With PET-MAD-S 1.6 (machine-learned potential), we obtain for the (100) surface of Cd5S4Se in I-4 (13.9 Å film) a specific surface energy of 0.77 J m-2.
Calculations on substitutional La on the Sr site (La_Sr) in intermetallic SrMgPt2Zn in I-4m2 (substituted fraction x = 1/5) with DFT (PBEsol) yield a D(E) averaged from about 0.4 eV below to about 0.4 eV above EF of 0.386 states/eV per atom.
With DFT (r2SCAN), we obtain for substitutional B on the N site (B_N) in Zr3InN2 (zirconium indium nitride) in P63/mmc (substituted fraction x = 1/12) a D(E) averaged from about 0.4 eV below to about 0.4 eV above EF of 0.438 states/eV per atom.
With DFT (LDA), we obtain for Cd4AlZn7S12 (cadmium aluminum zinc sulfide) in P3m1 (pair arrangement: intermediate) (remark: doubtful: it includes the strain energy of another functional's geometry) a defect–defect interaction energy (negative if attractive) of 0.119 eV.
Calculations on substitutional Lu on the Pt site (Lu_Pt) in 1T-platinum(IV) selenide in P-3m1 (substituted fraction x = 1/9) with r2SCAN+D3(BJ) yield a unit-cell edge length a of 3.715 Å, a length of lattice vector c of 5.644 Å, a mean distance between the dopant and its 6 nearest neighbours of 2.731 Å and a relative change in volume per atom of 6.394 %.
With DFT (r2SCAN), we obtain for the (001) surface of LiUN2 in I41/amd (16.5 Å film) an electron affinity (EA) of 1.81 eV.
With r2SCAN+SOC, we obtain for intermetallic Ag2Cu in P-3m1 a D(E) averaged from about 0.4 eV below to about 0.4 eV above EF of 0.271 states/eV per atom.
With PET-MAD-S 1.6 (machine-learned potential), we obtain for the (11-20) surface of KRhSe2 in R-3m (5.8 Å film) a specific surface energy of 0.76 J m-2.